compound, case, method, remark, "core-level Zn 2p3/2 binding energy (from the vacuum level of the adsorbate-free surface, calibrated to one measured line) [eV]"
clean wurtzite ZnO(10-10), "surface Zn atom (bonded to 3 O, and to F of the adsorbate; level with the adsorbate-free surface's top heavy atom) beside intact adsorbed MoF6, coverage 0.75 per nm²", r2SCAN ΔSCF on r2SCAN+rVV10 geometries, "its lab check passed, but had no case like this; its calibration, in a metal, may not carry over; at best metastable, as a reacted form is lower; a bond of the surface opens", 1026.86